According to GGA-PBEsol, Sc3AlB4 in #47 has a formation energy of -0.8 eV per atom.
According to Meep, on r2SCAN with the gap of HSE06, In2Mo3O12 in Pbcn has a wire-grid extinction ratio at 193 nm of 35.5 dB and a wire-grid transmittance at 193 nm of 24 %.
At the r2SCAN, harmonic level, Sc6MoO12 in #148 shows a top of the phonon spectrum by r2SCAN of 808 cm⁻¹, a lowest phonon among the waves that double the cell (negative if imaginary) by r2SCAN of 68 cm⁻¹, a ratio of the lowest phonon gap's upper edge to its lower (1 if there is no gap) by r2SCAN of 1.04 and a harmonic heat capacity per volume at 298 K by r2SCAN of 2.761 MJ/(m³·K).
According to r2SCAN, of the electrons alone, at long wavelengths, orthorhombic beryllium silicon nitride in #33 has a birefringence of 0.043 and a refractive index of 2.067.
According to r2SCAN+rVV10, Y4AuTe3 in Cmmm has a volume of 28 Å³ per atom.
At the r²SCAN level, a (101) slab of Nb8Fe in #69 (no spin) shows a surface energy of 2.5 J/m².
At the Boltzmann equation in r2SCAN+U level, CuNiMnO4 in #95 (temperature: 300, grain: 20) shows a mean width of the phonons, as a share of their frequency, at 300 K by the Boltzmann equation in r2SCAN+U of 1.50 % and a share of the lattice thermal conductivity that is tunnelling between modes at 300 K by the Boltzmann equation in r2SCAN+U of 9.43 %.
At the r²SCAN level, BaMg2Si2O7 in #15 shows a shear modulus of 43 GPa and a Young's modulus of 106 GPa.
According to r2SCAN, from the Fermi surface, Sr2CoAl8 in #123 has a mean plasma frequency of 4.05 eV.
At the r²SCAN level, Mn4FeGe in #65 shows a magnetic moment of 0.0 μB per atom.
According to r²SCAN, SnO2 in Fdd2 has a theoretical band gap of 2.8 eV. Experimentally, SnO2 (P42/mnm) has a band gap of 3.64 eV.
According to r²SCAN, Ti3AlC4 in #221 has a shear modulus of 155 GPa and a Young's modulus of 384 GPa.
According to the Boltzmann equation for a metal (on r2SCAN's electron-phonon coupling, with PBEsol's spin-orbit correction), Y3As2Te in Immm (spin-orbit: if heavy) has a phonon-limited resistivity at 300 K in r2SCAN, with any correction for spin-orbit coupling of 19.98 μΩ cm, a phonon-limited resistivity at 300 K along the best direction in r2SCAN, with any correction for spin-orbit coupling of 18.89 μΩ cm, a ratio of the highest to the lowest resistivity by direction in r2SCAN, with any correction for spin-orbit coupling of 1.09, a mean free path of electrons at 300 K in r2SCAN, with any correction for spin-orbit coupling of 11.7 nm, a Drude lifetime of the electrons at 300 K in r2SCAN, with any correction for spin-orbit coupling of 15.2 fs and a resistivity at 300 K of a square wire 8 nm wide in r2SCAN, with any correction for spin-orbit coupling of 36.6 μΩ cm.
According to AMSET without the carriers' screening of phonons (r2SCAN's bands fitted to HSE06's, with spin-orbit coupling), AgZn2GaSe4 in #121 has a mobility of electrons at 600 K by AMSET of 186 cm²/(V s), a peak power factor with electrons at 600 K by AMSET of 4.8 μW/(cm K²), a Seebeck coefficient with 10¹⁹ electrons per cm³ at 600 K by AMSET of -150 μV/K, a peak figure of merit with electrons at 600 K for an assumed lattice of 0.24, a mobility of electrons at 600 K by AMSET along the second-best axis of 179 cm²/(V s) and a rate at which polar phonons scatter electrons in the pure crystal at 600 K of 62.2 per ps.
At the r2SCAN, from the Fermi surface level, Pd4Al in P213 shows a mean plasma frequency of 3.50 eV.
At the r2SCAN+rVV10 level, ScIn2Cl5 in C2/c shows a magnetic moment of 0.0 μB per atom.
According to r²SCAN, kagome Fe3Sn2 in R-3m has a density of 8.22 g/cm³, an energy above competing phases of 74 meV/atom, a cohesive energy of 4.01 eV/atom and a states at Fermi level of 0.56 per eV per atom.
According to a fit to the RPA's screening (on r2SCAN's bands), CaSc2S4 in #62 has an inverse range of the screening of 1.30 Å⁻¹.
At the r²SCAN level, ScNiP in #62 shows a formation energy of -1.3 eV per atom.
At the DD-r2SCANH with spin-orbit coupling level, Bi2Ge3O9 in #176 shows an excess of the least direct gap over the band gap by DD-r2SCANH of 0.00 eV.
According to r2SCAN+rVV10, the (041) surface of CaNiIn2 in Cmcm (no spin) has a surface energy of 1.1 J/m².
At the r2SCAN+rVV10 level, a (10-11) slab of Y2CTe in #194 shows a surface energy of 1.2 J/m².
At the DD-RSH-CAM with spin-orbit coupling level, MgMo3S4 in #2 shows a theoretical excess of the least direct gap over the band gap by DD-RSH-CAM of 0.12 eV.
At the r²SCAN level, ZrAuIn in P-62m shows a volume of 20 Å³ per atom.